cubic TiBa2GeO6 (Fm-3m)
functional: PBEsol
E_f: -2.76 eV/atom

tetragonal ordered Cs0.5Rb0.5K2TeH (I4/mmm)
functional: AK13
mean electronic dielectric constant ε_∞: 3.025
long-wavelength index of refraction (isotropic average): 1.739
Δn (n_e − n_o): -0.023

hexagonal PdKCsGe2 (P-6m2)
functional: LDA
atomic volume: 38.9 Å³ per atom

Ti2MnRu (Fm-3m)
functional: revTPSS
E_f: -0.51 eV/atom

GeSe2 (I-42d)
functional: r²SCAN
lowest ω_opt(Γ) (< 0 if imaginary): 57.59 1/cm
mean electronic dielectric constant ε_∞: 6.522
long-wavelength index of refraction (isotropic average): 2.554
Δn (n_e − n_o): 0.066
lab value: GeSe2 (phase not stated): refractive index 3.32 (at 589 nm, greatest principal value)

triclinic Ga6N2P2SbAs (P1)
functional: PET-MAD-S 1.6 (machine-learned potential)
remark: without LO-TO splitting
top zone-centre optical mode: 582 1/cm

Ag2ZrTeO6 (R3)
functional: r2SCAN+D3(BJ)-ATM
remark: doubtful
hole effective mass m_h* harmonically averaged over directions: 2.587 m0

orthorhombic SbInO3 (Pnma)
functional: LDA
effective mass of electrons: 0.57 m0

ScPdAs (F-43m), on the lattice of ScPdSb
functional: HSE06
calculated minimum vertical band gap: 0.249 eV

rhombohedral Ni3PtSe6 (R3)
functional: HSE06
calculated energy gap: 0.00 eV

rhombohedral Bi2CdK4 (R-3m)
functional: PET-OMAD-S (machine-learned potential)
Voigt–Reuss–Hill shear modulus: 5.17 GPa
Hill Young's modulus E_H: 13.39 GPa
stiffness matrix element C11: 19.87 GPa
stiffness matrix element C12: 5.98 GPa
stiffness matrix element C13: 5.54 GPa
stiffness matrix element C33: 23.78 GPa

CsCl-type LuHg (Pm-3m)
functional: PBEsol
mean density of states in a window of roughly ±0.2 eV centred on E_F: 0.706 states/eV per atom
mean Fermi speed: 5.111 10⁵ m/s
Voigt–Reuss–Hill shear modulus: 32.89 GPa
Hill Young's modulus E_H: 86.99 GPa
stiffness matrix element C11: 107.8 GPa
stiffness matrix element C12: 68.67 GPa

rhombohedral ordered Mg0.25Hg0.75S0.5Se0.5 (R3m)
functional: SG4
remark: without LO-TO splitting
top zone-centre optical mode: 299 1/cm

orthorhombic PtPdMg2Sr2Si4 (C222), +1.5% (100) biaxial strain
functional: r2SCAN+SOC
mean density of states in a window of roughly ±0.2 eV centred on E_F: 0.307 states/eV per atom
energy relative to the unstrained structure: 4.691 meV atom⁻¹
mean in-plane normal stress in the tension-positive convention: 2.520 GPa

InGa2AlN2As2 (Pm), at 4 GPa
functional: PBEsol
mean density of states in a window of roughly ±0.2 eV centred on E_F: 0.174 states/eV per atom

Ti4GaPb (P-6m2)
functional: r²SCAN
E_f: -0.26 eV/atom

cubic InSr3O (Pm-3m), -1% (001) biaxial strain
functional: PBEsol
c-axis resistivity–mean free path product: 25.16 10⁻¹⁶ Ω m²
energy relative to the unstrained structure: 0.710 meV atom⁻¹
mean in-plane normal stress in the tension-positive convention: -0.466 GPa

orthorhombic ordered LaTa0.5Nb1.5Au2 (C222)
functional: BLYP
remark: doubtful: it includes the strain energy of another functional's geometry
E_f: -0.17 eV/atom

monoclinic PtMo (P21/m)
functional: SCAN
remark: doubtful
mean Fermi speed: 4.414 10⁵ m/s

trigonal Ba3SeTe2 (P-3m1), in the unit cell of Pb3SeTe2
functional: PBEsol
average nearest-neighbor distance: 3.141 Å
average nearest-neighbor distance at the 6-coordinate Ba site: 3.166 Å

orthorhombic AuTa4 (Fmmm)
functional: PBEsol
remark: without LO-TO splitting
top zone-centre optical mode: 162 1/cm

orthorhombic barium aluminum oxide (Ama2), +1% (001) biaxial strain
functional: r²SCAN
remark: without LO-TO splitting
top zone-centre optical mode: 930 1/cm

monoclinic AgNaF2 (P21/m), uniaxial [100] strain of +1%
functional: PBEsol
atomic volume: 13.3 Å³ per atom

InAlS2 (C2/c)
functional: PET-OMAD-S (machine-learned potential)
E_f: -0.80 eV/atom

orthorhombic Ca4TeSeF4 (Cmmm), +1% (001) biaxial strain
functional: PBEsol
energy relative to the unstrained structure: 1.156 meV atom⁻¹
mean in-plane normal stress in the tension-positive convention: 1.018 GPa

rhombohedral SnAu5 (R32), uniaxial [0001] strain of +1.5%
functional: PBEsol
lowest ω_opt(Γ) (< 0 if imaginary): 37.95 1/cm

rhombohedral Al2InBP4 (R3m), at 8 gigapascals
functional: PBEsol
a: 3.648 Å
cell parameter along the c axis: 37.17 Å
ρ: 3.530 g/cm³
average nearest-neighbor distance: 2.193 Å
shortest center-to-vertex distance in the In coordination polyhedron: 2.400 Å
maximum first-shell bond length around indium: 2.457 Å

orthorhombic Al3RhRu3Ti (Amm2)
functional: optB88-vdW
mean density of states in a window of roughly ±0.2 eV centred on E_F: 0.467 states/eV per atom

trigonal ordered Hf0.5Zr0.5STe (P-3m1)
functional: HSE06
mean density of states in a window of roughly ±0.2 eV centred on E_F: 0.237 states/eV per atom

orthorhombic Zn6Pt4ScY (Immm)
functional: HSEsol
mean density of states in a window of roughly ±0.4 eV centred on E_F: 0.400 states/eV per atom

rhombohedral Zn4Cd3Se7 (R3m)
functional: PBEsol
bulk modulus B_0: 58 GPa

cubic potassium auride (Fm-3m)
functional: PBEsol
atomic volume: 36.0 Å³ per atom